crystal	space group	theory	result
Ca2CeThAs4	P2/m	r2SCAN+rVV10	mean Bader atomic volume of calcium 14.4 Å^3; mean Bader atomic volume of cerium 20.5 Å^3; mean Bader atomic volume of thorium 22.9 Å^3; mean Bader atomic volume of arsenic 35.5 Å^3
NiNb₄S₈	P6₃/mmc	r²SCAN	ρ × λ (worst axis) 118 ×10⁻¹⁶ Ω m²; spin polarisation of the current 1 %